DFT results

Task: estimate the GGA-PBE result for the point defect Bi(Te) in a sheet of hafnium ditelluride (1/24 substitution).
Answer: lattice parameter a 3.972 Å, thickness d from the bottommost to the topmost atom 3.754 Å, ⟨d⟩ from the doped site to its 3 NNs 2.993 Å and relative variation of the area per atom -0.527 %

Q: What does PBE+D3(BJ) give for a sheet of rhombohedral Sb2Se3 (space group R-3m) (1 layer)?
A: The cleavage energy E_cl is 0.42 J/m2.

Q: What does GGA-PBE give for the (010) platinum digermanide surface (space group No. 58) (12.4-Å-thick slab)?
A: The average DOS within approximately ±0.2 eV of the Fermi level is 0.466 states/eV per atom.

Task: estimate the GGA-PBE result for the (100) N5NbTi4 surface (space group No. 87) (10.2-Å-thick slab).
Answer: average DOS within approximately ±0.2 eV of the Fermi level 0.432 states/eV per atom